First-principles data

r2SCAN+D3(BJ)-ATM predicts that monoclinic TlCdInI₂Br₄ (C2) has a lowest q = 0 optical phonon frequency ν_opt (minus sign if imaginary) of 26.37 cm⁻¹, an orientationally averaged electronic relative permittivity ε_r,∞ of 4.163 and a static refractive index n(0) averaged over directions of 2.040.

r2SCAN gives Sr4SSe3 (R-3m) a lowest q = 0 optical phonon frequency ν_opt (minus sign if imaginary) of 62.54 cm⁻¹, a lattice thermal conductivity at room temperature, averaged over x, y and z of 7.697 W/m-K, an in-plane (⊥ c) lattice thermal conductivity at room temperature of 7.960 W/m-K, a c-axis κ_lat at room temperature of 7.170 W/m-K and an average κ_L at room temperature (isotopically pure) of 7.940 W/m-K.

PBEsol predicts that trigonal InGa₃PSb₃ (P3m1) (uniaxial [1-100] strain of -3%) has a lowest q = 0 optical phonon frequency ν_opt (minus sign if imaginary) of 28.42 cm⁻¹.

MACE-MPA-0 (machine-learned potential) predicts that K2SrCdCl6 (Fm-3m) has a lowest q = 0 optical phonon frequency ν_opt (minus sign if imaginary) of -61.20 cm⁻¹.

PET-OMat-S+D3(BJ) (machine-learned potential) predicts that 3R-MoS2 (R3m) has a lowest q = 0 optical phonon frequency ν_opt (minus sign if imaginary) of 284.6 cm⁻¹.

HSE06 predicts that omega-Ti (uniaxial [1-100] strain of +1.2%) has a lowest q = 0 optical phonon frequency ν_opt (minus sign if imaginary) of 93.89 cm⁻¹.

r2SCAN gives trigonal Zn₄SSe₃ (P3m1) (at 1.5 GPa) a lowest q = 0 optical phonon frequency ν_opt (minus sign if imaginary) of 44.03 cm⁻¹.

vdW-DF-cx gives cubic Nb₃Rh (Fm-3m) a lowest q = 0 optical phonon frequency ν_opt (minus sign if imaginary) of 171.0 cm⁻¹.

PBEsol predicts that cubic NbNi₅ (F-43m) (at 4 GPa) has a lowest q = 0 optical phonon frequency ν_opt (minus sign if imaginary) of 99.02 cm⁻¹.

HSE06 predicts that hexagonal Ti₃N (P6₃22) has a lowest q = 0 optical phonon frequency ν_opt (minus sign if imaginary) of 150.8 cm⁻¹.

HSE06+D3 gives monoclinic AlSeI (C2/m) a lowest q = 0 optical phonon frequency ν_opt (minus sign if imaginary) of 26.93 cm⁻¹.

MACE-MPA-0 (machine-learned potential) gives LuCdPO (R-3m) a lowest q = 0 optical phonon frequency ν_opt (minus sign if imaginary) of 65.08 cm⁻¹.

HSE06 predicts that triclinic SrLaZnNbO₆ (P1) (in the BaLaZnNbO₆ lattice) has a lowest q = 0 optical phonon frequency ν_opt (minus sign if imaginary) of 40.30 cm⁻¹.

r2SCAN gives monoclinic YNbO₄ (P2/c) a lowest q = 0 optical phonon frequency ν_opt (minus sign if imaginary) of 138.7 cm⁻¹, an orientationally averaged electronic relative permittivity ε_r,∞ of 4.548 and a static refractive index n(0) averaged over directions of 2.133.

PET-OMAD-S (machine-learned potential) predicts that tetragonal Cs₃KS₂ (P-4m2) has a lowest q = 0 optical phonon frequency ν_opt (minus sign if imaginary) of 31.01 cm⁻¹.

MACE-MPA-0 (machine-learned potential) predicts that rhombohedral CaAg₄Sb₂ (R-3m) has a lowest q = 0 optical phonon frequency ν_opt (minus sign if imaginary) of 41.74 cm⁻¹.

PBEsol gives trigonal GaAl₃P₃As (P3m1) a lowest q = 0 optical phonon frequency ν_opt (minus sign if imaginary) of 63.73 cm⁻¹, an orientationally averaged electronic relative permittivity ε_r,∞ of 9.201 and a static refractive index n(0) averaged over directions of 3.033.

PBEsol gives hexagonal HfNiP (P-6m2) (+2.4% biaxial strain parallel to (0001)) a lowest q = 0 optical phonon frequency ν_opt (minus sign if imaginary) of 132.1 cm⁻¹.

r2SCAN predicts that orthorhombic Sn₃Pb₂Si₃ (Amm2) has a lowest q = 0 optical phonon frequency ν_opt (minus sign if imaginary) of 23.31 cm⁻¹.

r2SCAN predicts that tetragonal RuSn₂ (I4/mcm) (+2% biaxial strain parallel to (110)) has a lowest q = 0 optical phonon frequency ν_opt (minus sign if imaginary) of 71.82 cm⁻¹.

r2SCAN predicts that rhombohedral LiLaAg₂ (R-3m) has a lowest q = 0 optical phonon frequency ν_opt (minus sign if imaginary) of 91.58 cm⁻¹.

PBEsol predicts that tetragonal La₃YSc₄Sb₄ (I4mm) (shear strain of +3.6% between the [001] and [100] directions) has a lowest q = 0 optical phonon frequency ν_opt (minus sign if imaginary) of 71.21 cm⁻¹.

HSE06 gives TiMnRhSi (F-43m) a lowest q = 0 optical phonon frequency ν_opt (minus sign if imaginary) of 277.4 cm⁻¹.

r2SCAN gives hexagonal LuTaN₂ (P6₃/mmc) a lowest q = 0 optical phonon frequency ν_opt (minus sign if imaginary) of 86.76 cm⁻¹.

rVV10 gives LiO2Cl (Cmcm) (at 3 GPa) a lowest q = 0 optical phonon frequency ν_opt (minus sign if imaginary) of 58.73 cm⁻¹.

HSE06 gives tetragonal W₂IrRu (I4/mmm) a lowest q = 0 optical phonon frequency ν_opt (minus sign if imaginary) of 129.6 cm⁻¹.

HSE06 predicts that InAl3N3As (P3m1) has a lowest q = 0 optical phonon frequency ν_opt (minus sign if imaginary) of 79.71 cm⁻¹.

rev-vdW-DF2 gives tetragonal SiC (P4₂/mnm) a lowest q = 0 optical phonon frequency ν_opt (minus sign if imaginary) of 139.9 cm⁻¹.

r2SCAN gives monoclinic HgSb₂S₂Cl₂ (C2/m) a lowest q = 0 optical phonon frequency ν_opt (minus sign if imaginary) of -27.99 cm⁻¹, an orientationally averaged electronic relative permittivity ε_r,∞ of 6.829 and a static refractive index n(0) averaged over directions of 2.613.

SevenNet-l3i5 (machine-learned potential) gives tetragonal IrPt₄ (I4/m) a lowest q = 0 optical phonon frequency ν_opt (minus sign if imaginary) of 78.22 cm⁻¹.

r2SCAN predicts that Cu2ZnZrSe4 (I-42m) has a lowest q = 0 optical phonon frequency ν_opt (minus sign if imaginary) of 52.60 cm⁻¹.

SG4 gives tetragonal BaMg₂Cu₂ (I4/mmm) (uniaxial [001] strain of +1.5%) a lowest q = 0 optical phonon frequency ν_opt (minus sign if imaginary) of 98.12 cm⁻¹.